Computed values

Compound	Symmetry	Case	Method	Net magnetic moment [μB per atom]
MnPd$_4$Pt	C2/m	+2% biaxial strain in the (001) plane	DFT (PBEsol)	0.00
MnIn$_2$SnO$_6$	R3	+3% biaxial strain in the (10-10) plane, other dimensions held	r2SCAN meta-GGA	0.50
Fe2AgIn3	P4/mmm	-	DFT (PBEsol)	0.69
RbCrSnSe4	P1	P1 order with 67% unlike pairs	DFT (PBEsol)	0.43